Calculated properties

Within r²SCAN, SrPdTl2 [Cmcm] is found to have a real relative permittivity (n² − k²) at 633 nm of -3.0 and an imaginary relative permittivity (2nk) at 633 nm of 17.
Y6AsTe5 [C2/m] was studied in r²SCAN+rVV10, where its 400–700 nm absorption cross section per volume of a sphere in water in the small-particle limit equals 18 μm²/μm³ and its 700–1350 nm absorption cross section per volume of a sphere in water in the small-particle limit equals 17 μm²/μm³.